Measurements on SiO2 (hexagonal quartz-like) find a density of 2.65 g/cm³. At the PBE level, SiO2 in I-4 shows a unit-cell parameter a of 8.839 Å, a unit-cell edge length c of 5.061 Å, a mass density of 2.019 g/cc, an average nearest-neighbour interatomic distance of 1.635 Å and a separation of the closest pair of atoms of 1.633 Å.

According to PBE, silicon on the phosphorus site (Si(P)) (next to 4 Al) in In3Al3P2Sb4 in P3m1 (with 25% silicon) has a unit-cell parameter a of 4.375 Å, a unit-cell edge length c of 21.76 Å, an avg. dopant–NN distance (4 neighbors) of 2.552 Å and an atomic volume change ΔΩ/Ω0 of 0.620 %.

At the PBEsol level, GaAlAsSb in Pmm2 shows a unit-cell parameter a of 4.179 Å, a unit cell dimension b of 4.179 Å and a unit-cell edge length c of 5.909 Å.

According to PBEsol, Mg2AlB6 in Cmmm has a unit-cell parameter a of 3.042 Å, a unit cell dimension b of 5.266 Å, a unit-cell edge length c of 10.20 Å, a mass density of 2.855 g/cc, an average nearest-neighbour interatomic distance of 1.976 Å and a mean bond length at the Al site for 12-fold coordination of 2.354 Å.

According to PBEsol, chlorine on the sulfur site (Cl(S)) in Cu2S in I4_1/amd (biaxial ε∥ = +0.75% on (001), doping level 1/8) has a unit-cell parameter a of 6.906 Å, a unit-cell edge length c of 3.747 Å, an avg. dopant–NN distance (4 neighbors) of 2.342 Å and an atomic volume change ΔΩ/Ω0 of 0.639 %.

According to PBEsol, InAl2PAs2 in I-4m2 has a unit-cell parameter a of 4.058 Å, a unit-cell edge length c of 17.19 Å, a mass density of 4.102 g/cc, an average nearest-neighbour interatomic distance of 2.455 Å and a separation of the closest pair of atoms of 2.410 Å.

According to PBE, oxygen on the chlorine site (O(Cl)) in B2 CsCl (1/16 substitution) has a unit-cell parameter a of 4.188 Å, an avg. dopant–NN distance (8 neighbors) of 3.545 Å and an atomic volume change ΔΩ/Ω0 of -1.401 %.

According to PBEsol, hafnium on the scandium site (Hf(Sc)) (site 1 of 2) in Sc2InAlO6 in R3 (1/8 substitution) has a unit-cell parameter a of 5.262 Å, a unit-cell edge length c of 14.08 Å, an avg. dopant–NN distance (6 neighbors) of 2.076 Å and an atomic volume change ΔΩ/Ω0 of 1.713 %.